Simulation summary

| crystal | symmetry | system | functional | remark | result |
|---|---|---|---|---|---|
| Sr4Cr3O10 | I4/mmm | S substituting for O (site 4 of 4), 10% S | HISS | not the ground state | net spin moment of the cell 6 μB; largest spin moment on one atom 1.815 μB |
| monoclinic CdBe2Se2S | Cc | - | MS2 | doubtful: it includes the strain energy of another functional's geometry | energy of formation -0.82 eV per atom |
| orthorhombic Mg2Zn5Te7 | Imm2 | neutral Zn monovacancy (site 2 of 3), relative to the pure elements, supercell of 28 atoms | DFT (PBEsol) | doubtful | defect formation energy 2.44 eV |
| tetragonal Mg2ZnN2 | I4/mmm | (110) face, film thickness 6.6 Å | DFT-LDA | - | ionization potential 4.55 eV |
| tetragonal NbNi | P4/mmm | (110) face, film thickness 3.8 Å | r2SCAN meta-GGA | - | work function 3.92 eV |
| triclinic CuWO4 | - | Fe on the Cu site, 1 of 4 replaced | HISS | not the ground state | calculated gap between filled and empty levels 2.386 eV; net spin moment of the cell 7 μB; largest spin moment on one atom 3.560 μB |
| Ta4AlC3 | P63/mmc | Mg substituting for Ta (6-fold site), 12.5% Mg | EV93 | - | density of states within about 0.4 eV of the Fermi level 0.255 states/eV per atom |
| tetragonal WRhNi6 | I4/mmm | (100) face, film thickness 9.1 Å | r2SCAN meta-GGA | doubtful: it includes the strain energy of another functional's geometry | surface energy 2.62 J/m² |
| tetragonal BaAu2InSn | I-4m2 | (100) face, film thickness 6.9 Å | DFT-LDA | doubtful | density of states within about 0.2 eV of the Fermi level 0.619 states/eV per atom |
| BiSbSeTe2 | - | Br on the Te site (next to 3 Bi) in a sheet, Br doping level: 25% | DFT (PBEsol) | doubtful | work function 4.10 eV |
| trigonal AlBNP | P3m1 | (11-20) face, film thickness 9.5 Å | HSE06 hybrid DFT | - | calculated band gap 2.42 eV |
| monoclinic Sr2Pb4I11Br | Pm | - | rVV10 | - | volume 42.8 Å³ per atom |
| orthorhombic Nb5Te | Cmmm | (010) face, film thickness 20.6 Å | TASK | - | work function 4.47 eV |
| Na2BiSbTe4 | P2/m | Ti substituting for Sb, 1 in 4 | DFT (PBEsol) | - | net spin moment of the cell 1 μB; largest spin moment on one atom 0.871 μB |
| Si2S3Se | Cm | O substituting for S (site 1 of 3), 16.7% O | HSE06+D3 | - | lattice constant a 11.87 Å; lattice constant b 5.468 Å; lattice constant c 5.586 Å; mean distance from the doped site to its 2 nearest neighbours 1.661 Å; change in volume per atom -2.536 % |
| monoclinic Li2CrCl4 | C2/c | neutral Li monovacancy (6-fold site), cell size N_atoms = 28 | HSE06 hybrid DFT | not the ground state | calculated gap between filled and empty levels 1.756 eV; net spin moment of the cell 15 μB; largest spin moment on one atom 3.615 μB |